Formula, Symmetry, Functional, Static permittivity, experiment
YScO3, P63/mmc, DFT-r2SCAN, 20.1, YScO3 (amorphous): static permittivity 17 (film)